Calculated properties

- H6Li2NiPd [Fm-3m]: DFT-HSE06 calculated energy band gap 0.00 eV
- F19MgO5V6 [P1]: r2SCAN+U+rVV10 calculated energy band gap 1.36 eV